Within DFT-PBEsol, ScIn3N4 [P-43m] is found to have a mean atomic volume of 15.2 Å3/atom.